1. Ag4Cd3Sn2Se9 (P1): r²SCAN+rVV10 theoretical band gap 0.00 eV